[LAK on r²SCAN geometries] amorphous InGaZnO_x (In/Ga/Zn molar ratio 1/3/6), In atom (neighbours O at 2.06, 2.07, 2.15, 2.17 and 2.62 Å; nearest metal Ga at 2.93 Å; 2.51 Å from the defect) at an O vacancy (charge +2; the missing O was bonded to 1 In, 1 Ga and 2 Zn; nearest metals Ga at 2.2 Å, Zn at 2.2 Å, Zn at 2.3 Å, In at 2.5 Å and Zn at 2.9 Å) (remark: such values missed their lab check, which had only other elements; a learned potential made the glass): quadrupole coupling C_Q of ¹¹⁵In = -308 MHz, field-gradient asymmetry η = 0.08
[LAK on r²SCAN geometries] amorphous In-Ga-Zn oxide (In:Ga:Zn = 3:1:1), O atom (bonded to 3 In and 1 Zn; 2.73 Å from the defect) at interstitial H (charge -1; as H on metal; nearest metals In at 1.8 Å, In at 2.3 Å, In at 2.7 Å, In at 3.0 Å and Ga at 3.2 Å) (remark: such values missed their lab check; a learned potential made the glass; usually not the lowest form at this charge): quadrupole coupling C_Q of ¹⁷O = 2.69 MHz
[r²SCAN+rVV10] AlMe2(OiPr) adsorbed on GaN(0001), with NH2 on three in four of the top Ga atoms and NH3 on the rest, adsorbed without dissociation, 0.95/nm² (remark: the slab has an unscreened polarization field): shortest bond from adsorbate Al to surface N = 2.01 Å, shortest hydrogen bond (N-H···O, from the surface's H to the acceptor) = 1.80 Å, largest change in Al-O bond length on adsorption = 0.070 Å, largest change in Al-C bond length on adsorption = 0.041 Å
[r2SCAN] a-Ga2O3, O atom (bonded to 3 Ga; 3.30 Å from the defect) at an O vacancy with one H 2.9 Å away (charge -1; as H on metal; the missing O was bonded to 3 Ga; the metals nearest to the vacant site are Ga at 1.3 Å, Ga at 1.6 Å, Ga at 2.6 Å, Ga at 3.5 Å and Ga at 3.5 Å) (remark: such values missed their lab check; a learned potential made the glass; metals trap two of the electrons): quadrupole coupling C_Q of ¹⁷O = 5.73 MHz, field-gradient asymmetry η = 0.55
[HSE06 on r²SCAN geometries] amorphous InGaZnO_x (In/Ga/Zn molar ratio 5/1/3), O atom (bonded to 2 In and 2 Zn; 3.48 Å from the defect) at interstitial H (charge -1; as a hydroxyl; nearest metals Ga at 2.3 Å, Zn at 2.4 Å, In at 2.7 Å, Zn at 2.8 Å and In at 2.9 Å) (remark: such values missed their lab check; a learned potential made the glass; it may ionize in a larger cell; metals trap two of the electrons, and in HSE06 such forms are almost never as stable as charge +1; includes a lasting rearrangement of the glass): quadrupole coupling C_Q of ¹⁷O = -3.32 MHz
[HSE06//r²SCAN+rVV10] initially bare (111)-oriented Cu2O after a surface uptake of 2.4 × 10¹⁴ HCl/cm², removal of one surface atom as H2O(g), 1.24 nm² supercell (remark: not checked against measurements; a rebuilt layer, which a real surface needn't reach; an upper bound): removal energy (at the easiest site found, with any ligands taken from the surface) = 2.17 eV
[ωB97M-V/SMD//B3LYP-D4] silicon–hydrogen bond cleavage by the HF2⁻ ion in water for silicon modeled as a SiH(SiH3)2-H cluster, 1 additional explicit water molecule(s), etchant 1 mol/L, associative pathway (remark: this method missed its lab check; rough, as its top isn't a saddle; with so few waters the barrier may be far off): log10 of the Eyring rate per bond in s⁻¹ (25 °C, 1 mol/L of etchant) = -1.3, log10 of the second-order Eyring rate constant per bond in L mol⁻¹ s⁻¹ (25 °C, dilute limit) = -1.3
[rev-vdW-DF2] adsorbed SiH3CH3 on the mixed Co/Si-terminated (100) surface of CoSi with an ethylcyclopentadienyl (EtCp) precoverage of 1.9 per nm², supercell area of 1.56 nm² (remark: this method missed its lab check on clean surfaces; it may split as it lands): adsorption energy (negative if bound) = -1.16 eV
[LAK on r²SCAN+rVV10 geometries] 2H-MoS2:Ta (P63/mmc, [Ta] = 5.8×10²⁰ cm⁻³, 3.12% of Mo sites), bulk layered host at its undoped r2SCAN+rVV10 lattice constants, regularly spaced neutral dopants, without spin-orbit effects (remark: not checked against measurements): Fermi level below the valence band edge (undoped host with as many holes in rigid bands) = 0.324 eV, density of states at the Fermi level (undoped host with as many holes in rigid bands) = 2.9e+21 per eV per cm³
[r²SCAN ΔSCF on r²SCAN+rVV10 geometries] (111) face of TiN with a full O adlayer, one-third H-capped, occupying the positions of the missing next N layer, Cl atom (bonded to Ta, and to Ti of the surface) of intact adsorbed TaCl5, surface concentration Γ = 1.08 nm⁻² (remark: its lab check passed, but had no case like this; an idealized termination; a bond of the surface opens): core-level Cl 2p3/2 binding energy (from the Fermi level, calibrated to one measured line) = 199.58 eV
[r2SCAN] ZnTe (F-43m) with P on 6.25% of the Te sites (1.1×10²¹ cm⁻³), periodic array of neutral dopants, at the undoped r2SCAN+rVV10 lattice (remark: the same calculation in HSE06 missed its lab check): change from spin-orbit coupling in the optical effective mass (undoped host with as many holes in rigid bands) = 21 %
[r2SCAN] a-GaZnO (Ga:Zn = 2:1), O atom (bonded to 2 Ga and 1 Zn; 3.18 Å from the defect) at interstitial H (charge -1; as H on metal; nearest metals Ga at 1.5 Å, Ga at 2.6 Å, Ga at 2.8 Å, Ga at 3.1 Å and Zn at 3.1 Å) (remark: such values missed their lab check; a learned potential made the glass; usually not the lowest form at this charge; includes a lasting rearrangement of the glass): quadrupole coupling C_Q of ¹⁷O = 4.45 MHz, field-gradient asymmetry η = 0.40
[r²SCAN ΔSCF on r²SCAN+rVV10 geometries] hydroxylated wurtzite ZnO(10-10) with 3.0 terminal OH, 3.0 bridging OH and 3.0 H2O per nm², C atom (in C9H24HfN3; bonded to 3 H and N; 2.5 Å above the adsorbate-free surface's top heavy atom) of the adsorbed product of the step O-H* + Hf(NEtMe)4 → O-Hf(NEtMe)3* + HNEtMe, surface concentration Γ = 0.75 nm⁻² (remark: its lab check passed, but had no case like this; the product may have lower forms): core-level C 1s binding energy (from the vacuum level of the adsorbate-free surface, calibrated to one measured line) = 290.18 eV
[r²SCAN with half a core hole] amorphous InGaZnO4 of low density (5.24 g/cm³), O atom (neighbours Ga at 1.87 Å (which has 4 O), Ga at 1.88 Å (5 O), In at 2.22 Å (6 O), Zn at 2.37 Å (4 O)), defect-free, quenched sample 6, 1 eV broadening, energy scale calibrated to ZnO's measured peak (remark: not checked against measurements; a learned potential made the glass): peak cross-section of the O K-edge absorption (1st of 2 peaks) = 1.03 Mb, peak cross-section of the O K-edge absorption (2nd of 2 peaks) = 1.35 Mb
[ωB97X-D3(BJ)] gaseous W(CO)4(py)⁺, doublet, cation of: tetracarbonyl(pyridine)tungsten: Hirshfeld charge on the W atom = 0.31 e, least positive Hirshfeld charge on one carbonyl ligand = 0.05 e, most positive Hirshfeld charge on one carbonyl ligand = 0.07 e, Hirshfeld charge on the pyridine ligand = 0.44 e, Hirshfeld spin population on the W atom = 0.61, lowest Hirshfeld spin population on one carbonyl ligand = 0.00
[r²SCAN ΔSCF] amorphous In-Ga-Zn oxide (In:Ga:Zn = 1:4:1), O atom (neighbours Ga at 1.90 Å (which has 4 O), Ga at 1.91 Å (5 O), In at 2.18 Å (5 O)), defect-free, quenched sample 5 (remark: not checked against measurements; a learned potential made the glass): core-level O 1s binding-energy shift (relative to its element's mean in the defect-free film) = 0.27 eV
[HSE06] near-interface V_N, SiO2 on the polar faces of Al0.25Ga0.75N, 3.9 Å into the Al0.25Ga0.75N from interface 1, the metal face, (0001), of Al0.25Ga0.75N against SiO2, at a site bonded to 2 Al + 2 Ga (remark: one site in one model): net spin moment (charge state +3) = 0.00 μB, shortest distance across the vacancy, Al-Ga (charge state +3) = 3.88 Å
[HSE06] N on Si's site with added H near the interface of nitrided SiO2 on 4H-SiC(11-20), 2.3 Å on the 4H-SiC side of interface 1 (remark: one site in one model): net spin moment (charge state -1) = 1 μB, largest Hirshfeld spin of one atom, on C (charge state -1) = 0.35 μB
[r2SCAN] amorphous In-Ga-Zn oxide (In:Ga:Zn = 5:1:6), In atom (bonded to 5 O; 3.82 Å from the defect) at an O vacancy with one H 3.7 Å away (charge -1; as H on metal; the missing O was bonded to 2 In and 2 Zn; the metals nearest to the vacant site are Zn at 1.8 Å, In at 2.0 Å, Zn at 2.3 Å, In at 2.7 Å and In at 3.4 Å) (remark: not checked against measurements; a learned potential made the glass; it may ionize in a larger cell; metals trap two of the electrons, and in HSE06 such forms are almost never as stable as charge +1; without the cell's charged background, about 0.2 eV higher per unit of positive charge; with the core hole its sign may differ): initial-state In 1s binding-energy shift (relative to its element's mean in the defect-free film) = -0.02 eV, initial-state In 1s binding-energy shift (relative to the same atom without the defect) = 0.02 eV
[HSE06] monoclinic ZrO2 in P21/c, Al–Al complex (AlZr–AlZr), charge -1, spin 1/2, about C1 symmetry, nucleus: Al with 4 O at 1.84 to 1.88 Å, part of the defect, 2.65 Å from the atom with the most spin (remark: this charge is never the stable one): quadrupole coupling eQVzz/h of ²⁷Al = 10.1 MHz, field-gradient asymmetry η = 0.22, net spin on the atom (in its Voronoi cell) = -0.007 electrons, net s spin on the atom (in its PAW sphere) = -0.001 electrons, net p spin on the atom (in its PAW sphere) = -0.003 electrons, net d spin on the atom (in its PAW sphere) = -0.001 electrons
[r2SCAN] a-InGaO (In:Ga = 1:1), O atom (bonded to 3 In at 2.01 to 2.22 Å), defect-free quenched configuration #7 (remark: such values missed their lab check; a learned potential made the glass): quadrupole coupling C_Q of ¹⁷O = 4.16 MHz, field-gradient asymmetry η = 0.58
[RPBE on r²SCAN geometries] VN in P-6m2, vacancy-assisted Ni migration, replacing vanadium, with a vanadium-site vacancy as its partner (remark: not checked against measurements): solute-vacancy binding energy (positive if they attract) = 0.35 eV
[optB88-vdW//rev-vdW-DF2] splitting of Ni(CO)4* into Ni(CO)3* and CO* on the silicon-terminated (111) face of NiSi2 already carrying 7.8 adsorbed chlorine atoms per square nanometer, supercell area of 1.15 nm² (remark: the same calculation in rev-vdW-DF2 missed its lab check on clean surfaces' barriers; no saddle was found on the path): energy of the proposed path's top above the adsorbed reactant = 1.23 eV, energy of the proposed path's top relative to the gas-phase reactant = 0.81 eV, energy of the proposed path's top less that on the clean surface, both relative to the gas = 0.80 eV
[PBEsol ΔSCF on r²SCAN+rVV10 geometries] Ge(100)-(2×1):H,OH with one of each on every dimer and all OH along the same edge of the row, C atom (in C4H12NSi; bonded to 3 H and C; one of 2 alike) of the adsorbed product of the step O-H* + SiH2(NEt2)2 → O-SiH2(NEt2)* + HNEt2, surface concentration Γ = 0.78 nm⁻² (remark: not checked against measurements; the product may have lower forms): core-level C 1s binding-energy shift (relative to C bonded to 3 H and C in gaseous SiH2(NEt2)2) = -0.63 eV
[RPBE//rev-vdW-DF2] *MoI4 → *MoI3 + *I on Mo(110) predosed with oxygen to 10.7 atoms nm⁻², supercell area of 1.12 nm² (remark: the layer rearranges into a higher form than its reference, and a lower one may exist; it may split as it lands; the layer has a lower arrangement that the search missed; the saddle has no imaginary mode on a rigid slab): activation barrier from the adsorbed reactant = 0.93 eV
[HSE06] an O vacancy with added 2 F near the interface of amorphous Al2O3 on β-Ga2O3(-201), 1.1 Å into the β-Ga2O3 from interface 1 (remark: one site in one model): net spin moment (charge state +2) = 0.00 μB
[r²SCAN+rVV10] polar orthorhombic (Pca21) HfO2 with Sc on 6.25% of the cation sites and P on 6.25% of the cation sites, stress-free, Hf28Sc2P2O64 SQS supercell, one configuration: mean static permittivity (at fixed strain) = 24.0, static permittivity along the long axis a (at fixed strain) = 19.0, static permittivity along b (at fixed strain) = 25.3, static permittivity along the polar axis c (at fixed strain) = 27.7
[HSE06 (partly with r²SCAN force constants) + T-matrix and Boltzmann transport] AlN, Ti at an interstitial site (Ti_i), q = +2, 2 unpaired e⁻, directional avg., excl. free-carrier scattering (remark: the same calculation in r2SCAN missed its lab check on dopants that give free carriers; the defect's scattering is probably a little low; leaves out scattering by the defect's spin or reorientation): threshold defect concentration (lowering the lattice thermal conductivity at 300 K by 10%) = 5.2e+18 cm⁻³, threshold defect concentration (lowering the lattice thermal conductivity at 300 K by 50%) = 7.1e+19 cm⁻³
[PBEsol on r²SCAN+rVV10 geometries] Ruddlesden-Popper form of Sr5Ti4O13, (001) film clamped to the lattice of LaNiO3, space group Ccce, the ideal Ruddlesden-Popper cell's axes a ≤ b (remark: not checked against measurements): mean Born effective charge of O along a = -3.21 e, mean Born effective charge of O along b = -3.21 e, mean Born effective charge of O along c = -2.89 e
[PBEsol on HSE06 geometries] hexagonal La2O3 in P-3m1, N–Zr complex (NO–ZrLa), charge +1, spin 1/2, on the O site with 6 La at a mean 2.73 Å, about C1 symmetry, nucleus: Zr with 5 O at 2.05 to 2.22 Å and 1 N at 2.34 Å, part of the defect, 2.34 Å from the atom with the most spin (remark: this charge is never the stable one): quadrupole coupling eQVzz/h of ⁹¹Zr = -45.6 MHz, net spin on the atom (in its Voronoi cell) = -0.013 electrons
[LAK on r²SCAN geometries] a-InZnO (In:Zn = 1:2), Zn atom (bonded to 4 O; to 5 O without the defect; 2.33 Å from the defect) at an O vacancy holding one H (charge +1; as H on metal; the missing O was bonded to 2 In and 2 Zn; nearest metals Zn at 1.9 Å, In at 2.0 Å, Zn at 2.3 Å, In at 2.4 Å and Zn at 3.3 Å) (remark: such values missed their lab check; a learned potential made the glass): quadrupole coupling C_Q of ⁶⁷Zn = 20.4 MHz
[RPBE//r²SCAN+rVV10] MgCl2(10-14), reaction Mg* + 2 Cl* + SMe2(g) → Mg vacancy + MgCl2(SMe2)(g) at a top Mg atom (originally bonded to 5 Cl), 1.56 nm² cell (remark: not checked against measurements): overall reaction energy per atom removed = 1.27 eV